orthorhombic TiSnSi2O8 (Pmmm, no. 47)
functional: PBEsol
remark: doubtful: the cell and its end members may not have kept one structure
energy of mixing from TiSiO4 and SnSiO4 in the Pmmm structure: 14.56 meV/atom